DFT results

- Mo diffusion along the Σ11 (113)[11̄0] symmetric tilt grain boundary in fcc Rh: RPBE (remark: the same calculation in r2SCAN missed its lab check) solute segregation energy from the preferred site in bulk rhodium (negative for binding) -0.01 eV